Computed values

BaCoP₂O₇ [No. 2]
functional: r²SCAN+U
bulk modulus B: 61 GPa

CaS₂O₃·6H₂O [No. 2]
functional: r²SCAN+rVV10
stiffness coefficient c11: 56.4 GPa
stiffness coefficient c12: 20.3 GPa
stiffness coefficient c13: 23.4 GPa
stiffness coefficient c22: 55.2 GPa
stiffness coefficient c23: 25.9 GPa
stiffness coefficient c33: 58.2 GPa

Y₈ZnGe₃Te₄ [No. 166]
functional: r²SCAN+rVV10
net magnetic moment μ: 0.0 μB/atom

barium platinum germanide Ba₂Pt₈Ge [No. 38]
functional: r²SCAN
magnitude of the Ge quadrupole coupling constant: 33.3 MHz
highest pure quadrupole resonance frequency of germanium: 5.42 MHz

intermetallic MgTiNiIr [No. 216]
functional: r²SCAN
E_form: -0.6 eV per atom

intermetallic Sc₄CoNi₂Cu [No. 166]
functional: r²SCAN
average volume of scandium atoms by Bader partitioning: 11.0 Å3
average volume of cobalt atoms by Bader partitioning: 20.6 Å3
average volume of nickel atoms by Bader partitioning: 21.3 Å3
average volume of copper atoms by Bader partitioning: 20.5 Å3

cesium sodium lithium hydride CsNaLiH₃ [No. 63]
functional: HSE
computed minimum direct band gap: 4.07 eV
computed E_g (with SOC): 3.86 eV

intermetallic CoCu₂Al₈ [No. 12]
functional: r²SCAN
average volume of cobalt atoms by Bader partitioning: 30.4 Å3
average volume of copper atoms by Bader partitioning: 22.2 Å3
average volume of aluminum atoms by Bader partitioning: 10.9 Å3

intermetallic CaIrGaSn [No. 38]
functional: r²SCAN
real permittivity ε′ at 633 nm: -2.5
ε_2 at 633 nm: 13

yttrium antimonide Y₅Sb₃ [No. 193]
functional: r²SCAN+rVV10
bulk modulus B: 72 GPa

lanthanum tin sulfide La₅Sn₃S [No. 193]
functional: r²SCAN
net magnetic moment μ: 0.1 μB/atom

iron palladium germanide Fe₂Pd₈Ge [No. 12]
functional: r²SCAN
Drude plasma energy ħΩ_p: 3.95 eV
√⟨v_F²⟩: 4.28 ×10⁵ m/s
ρ·λ: 16.5 ×10⁻¹⁶ Ω m²
minimum unscreened plasma frequency: 3.66 eV
ħω_p (max): 4.31 eV
product of resistivity and electron mean free path along the most favourable axis: 15.8 ×10⁻¹⁶ Ω m²

La₅Ge₃C [No. 193]
functional: r²SCAN
avg. Bader charge (La): 1.44 e
avg. Bader charge (Ge): -1.76 e
avg. Bader charge (C): -1.92 e

potassium sodium scandium chloride KNaSc₂Cl₈ [No. 10]
functional: HSE
computed VBM–CBM gap: 4.7 eV

cesium thallium cadmium fluoride CsTl₂CdF₅ [No. 71]
functional: HSE
computed VBM–CBM gap: 4.5 eV

La3WO6Cl3 [P63/m]
functional: r²SCAN
EFG V_zz (O): 3.69 ×10²¹ V/m²
EFG asymmetry parameter η at the O site: 0.85
magnitude of the O quadrupole coupling constant: 2.28 MHz
highest pure quadrupole resonance frequency of oxygen: 0.619 MHz
EFG V_zz (Cl): -3.32 ×10²¹ V/m²
EFG asymmetry parameter η at the Cl site: 0.50

intermetallic W₂CoIr₅ [No. 38]
functional: r²SCAN
Drude plasma energy ħΩ_p: 2.60 eV
√⟨v_F²⟩: 2.35 ×10⁵ m/s
ρ·λ: 19.8 ×10⁻¹⁶ Ω m²
minimum unscreened plasma frequency: 2.28 eV
ħω_p (max): 2.87 eV
product of resistivity and electron mean free path along the most favourable axis: 15.4 ×10⁻¹⁶ Ω m²

thallium nickel molybdenum oxide TlNiMo₂O₈ [No. 164]
functional: r²SCAN+U
number of electrons in occupied 6s states per Tl atom: 1.4
centroid of the occupied Tl 6s PDOS (E_VBM = 0): -3.49 eV
number of electrons in occupied 6p states per Tl atom: 0.6
centroid of the occupied Tl 6p PDOS (E_VBM = 0): -4.14 eV
number of electrons in occupied 3d states per Ni atom: 8.1
centroid of the occupied Ni 3d PDOS (E_VBM = 0): -3.01 eV

nickel manganese selenide NiMnSe₂ [No. 123]
functional: r²SCAN+rVV10
number of electrons in occupied 3d states per Ni atom: 8.6
Ni 3d-band center vs. E_F (occupied states): -2.71 eV
number of electrons in occupied 3d states per Mn atom: 5.4
Mn 3d-band center vs. E_F (occupied states): -2.92 eV
number of electrons in occupied 4p states per Se atom: 4.9
Se 4p-band center vs. E_F (occupied states): -3.60 eV

In3SnBi [C2/m]
functional: r²SCAN+rVV10
average volume of indium atoms by Bader partitioning: 26.5 Å3
average volume of tin atoms by Bader partitioning: 28.3 Å3
average volume of bismuth atoms by Bader partitioning: 32.9 Å3

calcium silver antimonide Ca₂AgSb [No. 225]
functional: r²SCAN+rVV10
α_s (opaque sample): 49 %
T_vis of a 10 nm film: 39 %
average interband ε₂ between 800 and 2500 nm: 39

RbBrF₂ [No. 166]
functional: r²SCAN
remark: elastically unstable
theoretical density: 3.13 g/cm3

Sr(ClO4)2·9H2O [Cmcm]
functional: r²SCAN+rVV10
nearest-neighbour bond length d(H–O): 0.97 Å
nearest-neighbour bond length d(Cl–O): 1.44 Å
nearest-neighbour bond length d(Sr–O): 2.60 Å

Ni₃Mn₂Nb(PO₄)₆ [No. 1]
functional: r²SCAN+U
electron band mass: 2.40 m_e